Calculated properties

formula; system; theory; remark; result
otherwise hydrogen-covered silicon (001)-(2×1) surface with SB steps in the rebonded configuration; reaction Ge2H6(g) → Ge2H5* + H* (dissociative adsorption) at two neighbouring rebonded atoms at a step's foot (bare Si and bare Si), surface cell area 4.73 nm²; r²SCAN+rVV10; -; "d(Ge-Si) of the new bond, product 2.39 Å; d(H-Si) of the new bond, product 1.49 Å"
one N atom replacing one O atom in amorphous In-Ga-Zn oxide (In:Ga:Zn atomic ratio 2:1:2); O site with d(O–Zn) = 1.96 Å and d(O–In) = 2.10, 2.18, 2.33 Å in the defect-free cell; r2SCAN; "a learned potential made the glass; not checked against measurements, and a related check on crystals missed; a single hole may be bound too weakly; one site in one model; may include the glass's own relaxation; includes a lasting rearrangement of the glass"; "charge-state transition level (+1/0) under the CBM 0.04 eV; charge-state transition level (+1/0) referenced to the VBM 1.24 eV"
S + Ba system (two neutral atoms in free space); lowest-energy state found, separate α and β spatial orbitals; scalar-relativistic Hartree-Fock; unlike r2SCAN's; number of spin-up minus spin-down electrons with the atoms 0.45 Å apart 2
one Mn atom on free-standing pristine monolayer 1T-TiS2; at the transition state for passing through; r²SCAN+rVV10; -; distortion energy of the sheet 3.13 eV
missing O atom near the interface of amorphous Hf₀.₅Zr₀.₅O₂ with amorphous SiO₂; layer: amorphous Hf₀.₅Zr₀.₅O₂, distance from interface 1: 0.3 Å, bonded atoms: 1 Si + 1 Zr; r2SCAN; "one site in one model; a lower structure may be missing; the same calculation in HSE06 missed its lab check"; thermodynamic charge-state transition energy (+2/0) measured from the valence band top of amorphous Hf₀.₅Zr₀.₅O₂ 2.49 eV
low-density a-InGaZnO₄ (ρ = 5.53 g/cm³); Zn atom (bonded to 4 O at 1.92 to 2.03 Å) (the higher in coupling of 2 such), pristine, quenched model 2; r²SCAN with semicore states; "such values missed their lab check; a learned potential made the glass; the sign means little, as η is near 1"; ⁶⁷Zn quadrupole coupling constant (C_Q) 22.7 MHz
Pd atom at the [12̄10]-axis symmetric tilt grain boundary on the (101̄2) plane of hcp Ru; 1 solute atom per 0.69 nm²; r2SCAN; not checked against measurements; free-surface segregation energy, ΔE_seg^FS, relative to substitutional solute in bulk Ru, for the lowest-energy site on either fracture surface (negative = segregation favored) -1.27 eV
clean Ge(001)-(2×1) under −3.0% biaxial strain; neutral Si atom on Ge's site, surface cell area 1.20 nm²; r²SCAN+rVV10; this method missed its lab check; segregation energy from the ninth to the sixth atomic layer, negative if favourable 0.00 eV
rutile-structured TiO₂; (100) film strained 25% of the way to the lattice of SnO2, space group Pnn2, the ideal rutile cell's axes; PBEsol; not checked against measurements; "a 4.520 Å; lattice parameter b 4.637 Å; lattice constant c 3.007 Å; V per formula unit 31.51 Å3"
wurtzite Al0.75Sc0.25N with Be on 2.08% of the cation sites and O on 2.08% of the anion sites; stress-free, one quasi-random Al35Sc12BeN47O cell; r²SCAN+rVV10; -; "average Born effective charge of N perpendicular to the c axis -2.69 e; average Born effective charge of N along the c axis -2.86 e; average Born effective charge of O perpendicular to the c axis -2.24 e; average Born effective charge of O along the c axis -2.45 e"
pristine β-Si₃N₄(0001); "N atom (in C9H24HfN3; bonded to 2 C and Hf, and to Si of the surface; N-C 1.45 to 1.49 Å, N-Hf 2.28 Å, N-surface Si 1.81 Å) of the adsorbed product of the step Hf(NEtMe)4 → Hf(NEtMe)3* + NEtMe*, 0.67 nm⁻² coverage"; PBEsol ΔSCF on r²SCAN+rVV10 geometries; "its lab check passed, but had no case like this; the surface is metastable, as it has a lower form; the product may have lower forms"; "N 1s binding energy (referenced to the vacuum level of the adsorbate-free surface, calibrated to one measured line) 405.63 eV; ΔBE(N 1s) vs. the substrate peak 2.82 eV"
a-InGaZnO (In:Ga:Zn = 1:3:6); O atom (bonded to 1 Ga and 2 Zn at 1.83 to 1.94 Å), pristine, quenched model 1; LAK on r²SCAN geometries; "such values missed their lab check; a learned potential made the glass; the sign means little, as η is near 1"; ¹⁷O QCC (C_Q) -4.31 MHz
(101) face of alpha-cristobalite SiO₂ carrying 4.9 hydroxyls per square nanometre as single silanols; "O atom (in Cl3H2HfO3Zr; bonded to Hf and Zr) of the adsorbed product of the step Zr-O-H* + HfCl4 → Zr-O-HfCl3* + HCl (earlier: ZrCl4 binds at O-H and loses Cl as HCl, then H2O replaces the grafted group's Cl with OH, releasing HCl (three times)), 0.61 nm⁻² coverage"; r²SCAN ΔSCF on r²SCAN+rVV10 geometries; "not checked against measurements; the product may have lower forms"; "ΔBE(O 1s) vs. gas-phase H₂O (reference O bonded to 2 H) -3.48 eV; initial-state O 1s chemical shift referenced to O bonded to 2 H atoms in the free H₂O molecule 0.23 eV; final-state component ΔE_final of the O 1s shift from O bonded to 2 H in H₂O gas -3.71 eV"
reaction MoO(Cp)* → MoO* + (Cp)* on Mo(110); -; rev-vdW-DF2; this method missed its lab check; barrier height from the adsorbed reactant to the transition state 0.87 eV
Ti(NH₂)⁺ + NH₂⁻ channel in the electron-impact ion-pair dissociation of gas-phase Ti(NH₂)₂; -; CCSD(T)//ωB97X-D3(BJ); not checked against measurements; thermochemical threshold E_th(0 K) 9.77 eV
an adlayer of NH2 on N/Ti-terminated TiN(100); 1.07 nm² cell; RPBE//rev-vdW-DF2; "not checked against measurements; the surface itself rearranges; at best metastable in rev-vdW-DF2; a forced packing, past saturation"; E_f per adsorbate at 13.0 nm⁻² (average, referenced to NH₃(g) and H₂(g)) 0.71 eV
vacancy on an O site in a stack of amorphous Ta₂O₅ with TiN(001) electrodes on both sides; 9.0 angstrom from the electrode's outer atomic plane at interface no. 1, inside non-crystalline Ta₂O₅, bonding partners 3 Ta, 8.6×10¹³ per square centimetre; r2SCAN; "one site in one model; only metastable here; includes a wider rearrangement of the stack; not checked against measurements"; "E_f at the electrode's E_F (O₂ molecule reference) 5.43 eV; scavenging energy of this site's O into the electrode onto an inner N site, the displaced N moving towards or into the interface (negative if favorable) 5.92 eV; ΔE_scav for O from this site into a N vacancy already present in the electrode (< 0 favourable) 0.71 eV; segregation energy of this site's O to the nearer interface (negative = segregation favored) 2.04 eV"
Na adatom on free-standing graphene with a F-passivated six-atom pore (one ring missing), one F on each of the 6 rim atoms; -; r²SCAN+rVV10; "not checked against measurements; leaving the opening costs more"; through-sheet diffusion barrier from where the atom lands 0.25 eV
symmetric [12̄10] tilt GB on the (101̄4) plane in hcp Zr; -; r2SCAN; "r2SCAN puts another bulk phase lower; may depend on the cell's size; the boundary is a wide layer"; largest interstitial void radius, measured to the nearest nucleus 2.27 Å
D019 Al3Y(0001) with one adsorbed H atom per cell; surface cell area 137 Å²; r2SCAN; -; average Al-H bonding distance, added atoms to substrate atoms 1.69 Å
V_O in a-In-Ga-Zn-O (In:Ga:Zn = 5:1:3); mean across samples; HSE06 (relaxed in HSE06); "a learned potential made the glass; not checked against measurements; the RPA puts such levels lower in energy; some of its traps are shallow in r2SCAN, and may ionise in a larger cell"; depth of the thermodynamic transition level ε(+2/0) below the CBM, using the most stable site for each charge -0.46 eV
dissociation of BH₂N(C(CH₃)(NCH(CH₃)₂))(CH(CH₃)₂)* into BHN(C(CH₃)(NCH(CH₃)₂))(CH(CH₃)₂)* and H* on the Co(0001) surface; -; harmonic transition-state theory on rev-vdW-DF2; this method missed its lab check on barriers; "log10(k_1/s⁻¹), forward step, T = 200 °C 9.1; log10(k_1/s⁻¹), forward step, T = 300 °C 9.7; log10(k_1/s⁻¹), forward step, T = 400 °C 10.1; log10 of the backward rate constant in site⁻¹ s⁻¹ at 300 °C and unit coverages 8.3; reactive sticking coefficient at 300 °C (log10) 0.0"
gas-phase reaction SnMe3(NHiPr) → SnMe3(NH2) + propene; -; CCSD(T)//PBE0-D3(BJ); not checked against measurements; enthalpy of activation at 298 K (one step) 265.2 kJ/mol
SO2 adsorbed on hydroxylated anatase TiO2(001), with 4.7 terminal OH per nm²; coverage 0.78 per nm², intact; r²SCAN+rVV10; the real surface's reconstruction is left out; "E_def(surface) 0.06 eV; adsorbate contribution to the deformation energy 0.00 eV; interaction energy between the deformed adsorbate and the deformed surface -0.59 eV; non-local dispersion part of the adsorption energy -0.20 eV; ΔZPE of adsorption 0.03 eV; highest harmonic ν̃ of the adsorbate 1334 cm-1"
dissociative electron ionisation of an isolated TeH(NCO) molecule into TeH⁺, neutral NCO and 2 outgoing electrons; -; ωB97M-V//ωB97X-D3(BJ); not checked against measurements; thermochemical threshold E_th(0 K) 11.42 eV
monoclinic P21/c HfO₂ co-doped with Gd (12.5%) and Ta (12.5%) on the cation sublattice; σ = 0, single SQS configuration, Hf₂₄Gd₄Ta₄O₆₄; HSE06; not checked against measurements; "shortest pseudocubic lattice parameter 5.155 Å; middle pseudocubic lattice parameter 5.208 Å; longest pseudocubic lattice constant 5.331 Å"
gas-phase reaction e + ReCl₄ → ReCl₃ + Cl⁺ + 2e; -; CCSD(T)//ωB97X-D3(BJ); not checked against measurements; thermochemical threshold E_th(0 K) 16.03 eV
a-InGaZnO (In:Ga:Zn = 4:2:3); "In atom (bonded to 5 O; 2.71 Å from the defect) at interstitial H (charge +1; as a hydroxyl; nearest metals Ga at 2.4 Å, Zn at 2.5 Å, In at 2.5 Å, Zn at 2.7 Å and In at 2.7 Å)"; HSE06 on r²SCAN geometries; "such values missed their lab check, which had only other elements; a learned potential made the glass; the sign means little, as η is near 1"; ¹¹⁵In quadrupole coupling C_Q (eQV_zz/h) -209 MHz
a single Mn adatom at a B step (with a triangular microfacet) of Cu(111); -; PBEsol; the same calculation in r2SCAN+rVV10 missed its lab check on barriers; "diffusion barrier for hops on the terrace above the step 0.030 eV; hop barrier for an adatom attached at the step's foot, moving along the step 0.236 eV; step-down diffusion barrier via the hopping mechanism, relative to the upper-edge site 0.578 eV; step-edge (Ehrlich–Schwoebel) barrier for interlayer hopping, descent saddle minus terrace saddle 0.558 eV; activation energy for step descent via the exchange mechanism, starting at the upper edge 0.159 eV; ESB for descent by exchange (descent transition state relative to terrace transition state) 0.138 eV"
Σ3 (111) symmetric tilt grain boundary about the [11̄0] axis in CsCl-type NiAl, with Co substituting for Al; number of solute atoms per unit GB area = 7.04 nm⁻²; PBEsol + Landauer transport; "the same calculation in r2SCAN missed its lab check on pure metals' clean boundaries; the functionals differ widely on the added resistance; what a magnetic solute adds depends strongly on the functional; may not be converged"; "RA of the spin-up channel alone 2.19 fΩ m²; spin-down resistance-area product 4.07 fΩ m²"
polar orthorhombic ZrO₂ whose cation sites are 6.25% La and 3.12% Ge, with 1.56% of the O sites vacant to compensate; zero external stress, single Zr₂₉La₂GeO₆₃ SQS cell, concerted ferroelectric switching via tetragonal geometry; r²SCAN+rVV10; -; "saddle-point volume per cation site 34.56 Å3; calculated E_gap (at the transition state) 4.15 eV"
gaseous AlCl3(C2H4); name: trichloro(ethylene)aluminium; B2GP-PLYP-D3(BJ)//ωB97X-D3(BJ); not checked against measurements; "vertical IE 11.10 eV; EA_vert 0.00 eV; electron affinity (adiabatic) 1.83 eV; anion vertical electron detachment energy (VEDE) 3.10 eV"